compound, symmetry, case, functional, remark, result
Ti2MoSi2, P4/mbm, "Cr dopant on a Mo site (Cr_Mo), 1 in 6", PBEsol, -, mean density of states in a window of roughly ±0.4 eV centred on EF 0.528 states/eV per atom
Ca3La3Pd4, C2, "Pt dopant on a Pd site (Pt_Pd) (site 1 of 3), 1 in 12", AM05, -, mean density of states in a window of roughly ±0.4 eV centred on EF 0.750 states/eV per atom
ScCuZnAl, F-43m, -, AM05, -, mean density of states in a window of roughly ±0.4 eV centred on EF 0.296 states/eV per atom
Ga2Al3, R-3m, -, r²SCAN, -, mean density of states in a window of roughly ±0.4 eV centred on EF 0.350 states/eV per atom
TiFeO4, I-4m2, "Os substituting for Fe, 1 in 5", LDA, doubtful, mean density of states in a window of roughly ±0.4 eV centred on EF 0.503 states/eV per atom; spin polarization P close to the Fermi level -54.74 %; total spin magnetic moment of the cell 12.17 μB; maximum local spin moment 2.819 μB
LaAuGe, P-6m2, -, vdW-DF-cx, -, mean density of states in a window of roughly ±0.4 eV centred on EF 0.665 states/eV per atom
Mg15Mn, P-6m2, "neutral missing Mg atom (v_Mg) (site 2 of 5), 48-atom cell", PBEsol, -, mean density of states in a window of roughly ±0.4 eV centred on EF 0.459 states/eV per atom; spin polarization P close to the Fermi level -19.88 %; total spin magnetic moment of the cell 11.3 μB; maximum local spin moment 3.876 μB
WMo2C3, P-62m, "Ge substituting for C, 1 in 18", r²SCAN+D3(BJ)-ATM+SOC, -, mean density of states in a window of roughly ±0.4 eV centred on EF 0.222 states/eV per atom
Ti4ZnN3, P63/mmc, "Bi substituting for Ti (6-fold site), 3.12% Bi", r²SCAN, -, mean density of states in a window of roughly ±0.4 eV centred on EF 0.456 states/eV per atom
Sc4CdGa11, Amm2, close pair, HSEsol, -, mean density of states in a window of roughly ±0.4 eV centred on EF 0.287 states/eV per atom
Ru12AlGa2, I4/m, -, SOGGA, -, mean density of states in a window of roughly ±0.4 eV centred on EF 1.146 states/eV per atom; enthalpy of mixing ΔH_mix from the I4/m end members Ru4Ga and Ru4Al -1.178 meV atom⁻¹
Nb5S2, P-1, "neutral S self-interstitial (S_i), 28-atom cell", HSE06, -, mean density of states in a window of roughly ±0.4 eV centred on EF 0.498 states/eV per atom
V4MoAl, P4/mmm, -, r²SCAN-L, "doubtful: the average over energy may be far from the value at the Fermi level itself, and can even change the other way", mean density of states in a window of roughly ±0.4 eV centred on EF 0.989 states/eV per atom
SrScSb, P4/nmm, "neutral missing Sr atom (v_Sr), 24-atom cell", MS-B86bl, -, mean density of states in a window of roughly ±0.4 eV centred on EF 1.010 states/eV per atom
La5Cu4P4O4Cl2, I4/mmm, "neutral P on the Cl site (P_Cl), 38-atom cell", PBEsol, "doubtful: a missing or small moment may come from starting with too little spin, or none", mean density of states in a window of roughly ±0.4 eV centred on EF 0.369 states/eV per atom
Y2MnNi4P3, P-4m2, "Fe dopant on a Mn site (Fe_Mn), 1 in 4", HSE12s, -, mean density of states in a window of roughly ±0.4 eV centred on EF 0.291 states/eV per atom; spin polarization P close to the Fermi level -3.28 %; total spin magnetic moment of the cell 21.58 μB; maximum local spin moment 4.287 μB
TaNbCN, P63mc, "neutral C vacancy, 32-atom cell", HSEsol, -, mean density of states in a window of roughly ±0.4 eV centred on EF 0.259 states/eV per atom
MgLaPd2Ga, I-4m2, "neutral missing Ga atom (v_Ga), 25-atom cell", HSE06, -, mean density of states in a window of roughly ±0.4 eV centred on EF 0.451 states/eV per atom
SrCa2Ga2, I4/mmm, -, r²SCAN, -, mean density of states in a window of roughly ±0.4 eV centred on EF 0.758 states/eV per atom
YRhAu2, P4/mmm, "Hf dopant on an Y site (Hf_Y), 1 in 8", HSE06, -, mean density of states in a window of roughly ±0.4 eV centred on EF 0.188 states/eV per atom
BaCuSn, P-6m2, -, r²SCAN, -, mean density of states in a window of roughly ±0.4 eV centred on EF 0.684 states/eV per atom
YHfGe, P4/nmm, -, r²SCAN, -, mean density of states in a window of roughly ±0.4 eV centred on EF 0.686 states/eV per atom
Ba5LaO6, C2/m, "neutral He in an interstitial position (He_i), 36-atom cell", BEEF-vdW, -, mean density of states in a window of roughly ±0.4 eV centred on EF 0.203 states/eV per atom
Hf6TiN7, R-3m, -, rSCAN, -, mean density of states in a window of roughly ±0.4 eV centred on EF 0.313 states/eV per atom
MgScPdNi, F-43m, "neutral Sc on the Mg site (Sc_Mg), 32-atom cell", r²SCAN+rVV10, -, mean density of states in a window of roughly ±0.4 eV centred on EF 0.592 states/eV per atom
BaGaGe, P63/mmc, "La dopant on a Ba site (La_Ba) (site 2 of 2), 1 in 12", r²SCAN+SOC, -, mean density of states in a window of roughly ±0.4 eV centred on EF 0.394 states/eV per atom
Ca3Pd2Au7, C2/m, "Na dopant on a Ca site (Na_Ca) (20-fold site), 1 in 9", PBEsol, -, mean density of states in a window of roughly ±0.4 eV centred on EF 0.364 states/eV per atom
Ta3W3B4, Cm, "N dopant on a B site (N_B) (site 1 of 3), 1 in 12", HSE06, -, mean density of states in a window of roughly ±0.4 eV centred on EF 0.264 states/eV per atom
SnCd3TeSe3, Fmm2, -, HSE06, -, mean density of states in a window of roughly ±0.4 eV centred on EF 0.111 states/eV per atom
Au5Ag6Sn, Immm, "neutral missing Au atom (v_Au) (site 2 of 3), 36-atom cell", r²SCAN, -, mean density of states in a window of roughly ±0.4 eV centred on EF 0.275 states/eV per atom
NbCo4Ag, F-43m, "neutral H in an interstitial position (H_i), 24-atom cell", r²SCAN, -, mean density of states in a window of roughly ±0.4 eV centred on EF 0.871 states/eV per atom; spin polarization P close to the Fermi level -44.95 %; total spin magnetic moment of the cell 22.66 μB; maximum local spin moment 1.810 μB
Nb2Fe, I4/mcm, -, HISS, -, mean density of states in a window of roughly ±0.4 eV centred on EF 0.691 states/eV per atom